First-principles data

formula	space group	method	result
NaLiFeO3	C2/c	r²SCAN+U	net moment 0.00 μB/atom
Fr2TiF6	Fm-3m	HSE06	computed band gap 7.39 eV
V2Mo3Zn8Al7	I4/mmm	r2SCAN	net moment 0.00 μB/atom
Ti2CsCl7	I41/amd	r²SCAN+U+rVV10	energy of formation -2.01 eV/atom